Simulation summary

When tetragonal Mo5Si3(101) on a palmierite-type Ba3P2O8(0001) substrate is calculated with r2SCAN+rVV10 (remark: this method failed a lab check: work of separation), the work of separation is 0.76 J/m².

We ran r2SCAN+rVV10 on orthorhombic NiSi(001) on a cubic MgAu(110) substrate and found that its work of separation is 2.18 J/m², its shortest distance across is 2.42 Å and its contact potential is 0.47 eV.

When Sb(0001) on Al2O3(11−20) (corundum structure) is calculated with r2SCAN+rVV10 (remark: this method failed a lab check: a work of adhesion's change between two substrates), the work of separation is 0.34 J/m² and the work of adhesion (at most twice the metal's surface energy) is 0.34 J/m².

We ran r2SCAN+rVV10 on I-42d CdSnAs2(101) on F-43m GaN(110) and found that its work of separation is 0.65 J/m², its shortest distance across is 2.22 Å and its interface dipole is -0.25 eV.

When the In(101)/V2C(110) interface is calculated with r2SCAN+rVV10, the work of separation is 2.72 J/m², the work of adhesion (at most twice the metal's surface energy) is 1.03 J/m², the contact angle is 0 degrees and the spacing is 1.59 Å.

We ran r2SCAN+rVV10 on trigonal NiTe2(0001) on an α-Ta(110) substrate and found that its work of separation is 2.51 J/m², its shortest distance across is 2.74 Å and its contact potential is -0.31 eV.

We ran r2SCAN+rVV10 on bcc K(100) on an orthorhombic Bi2TeO5(100) substrate (remark: this method failed a lab check: work of separation) and found that its work of separation is 0.34 J/m².

We ran r2SCAN+rVV10 on TiSi2(001) (Cmcm) on a tetragonal Nb3Si2(100) substrate and found that its work of separation is 3.83 J/m², its shortest distance across is 2.37 Å and its contact potential is 1.11 eV.